Compound & Space group & Method & Lowest optic-mode frequency ω$_{opt}$,min [cm⁻¹] & Highest Γ-point phonon frequency including LO–TO splitting [cm⁻¹] & Total bandwidth of hyperbolic dispersion [cm⁻¹] & Wavenumber of the lowest infrared-active vibration [cm⁻¹] \\
\hline
KBC$_4$N$_4$ & I4$_1$/a & r2SCAN+rVV10 & 90 & 2299 & 70 & 114 \\